formula & case & method & remark & energy relative to AbbA BaaB stacking [meV per unit cell] & Δφ (electrostatic potential in vacuum, above minus below) [mV] & sheet density of electrons donated by the lower layer to the upper layer [×10¹² cm⁻²] \\
\hline
bilayer of GaSe-type GaInSe2 (Se-Ga-In-Se from the bottom) in AbbA CbbC stacking & atomic planes listed from the bottom, A/B/C for anions and a/b/c for cations & r²SCAN+rVV10 & not checked against measurements & 1.63 & -501.7 & -0.17 \\